First-principles data

compound; symmetry; system; method; remark; result
ZnCd3Ge2Si2O12; P1; -; DFT-PBEsol; -; cell volume per atom 9.6 A^3/atom
half-Heusler titanium cobalt antimonide; -; -; GW (G0W0@PBE); -; calculated band gap E_g 1.38 eV
molybdenite (molybdenum disulfide); P63/mmc; neutral vacant molybdenum site, 24-atom cell; PBE+D3(BJ); doubtful: the moment doesn't fit the electron count, so bands are partly filled on this k-mesh; "net spin magnetic moment per cell 1.837 μ_B; maximum spin magnetic moment on a single atom 0.236 μ_B"
BrNSn2; Pmn21; -; PET-MAD-S 1.6+D3(BJ) (machine-learned potential); -; lowest optical-branch frequency at the BZ center (negative for an imaginary mode) 49.62 1/cm
WMoN; I-4m2; (100) surface, 4.2 Å film; DFT-PBE; doubtful: it includes the strain energy of another functional's geometry; surface energy per unit area 1.87 J/m^2
C5Ta4Zr; C2/m; molybdenum substitutional on tantalum (site 2 of 2), 1 in 12; optB86b-vdW; doubtful: it includes the strain energy of another functional's geometry; substitutional energy 1.48 eV
Cd8S4Se3Te; Pm; -; DFT-PBEsol; doubtful: it includes the strain energy of another functional's geometry; enthalpy of formation -0.55 eV atom⁻¹
AlAs2Ga2P; Cm; (010) surface plane, 7.9 Å film; DFT-r2SCAN; -; surface energy per unit area 0.81 J/m^2